Computed values

With r²SCAN, we obtain for Ag (+3% shear, axes [001] and [110]) (remark: doubtful) an elastic strain energy of 0.782 meV/atom.
Calculations on HfTaNb2C4 in I-4m2 with r²SCAN yield an enthalpy of formation of -0.83 eV/atom.
With PBEsol, we obtain for Ta2NbN3 in P-6m2 an incompressibility of 355 GPa.
With r²SCAN, we obtain for HgF<sub>2</sub> in Fm-3m (P = 1.5 GPa) a conduction-band effective mass of 0.31 m₀.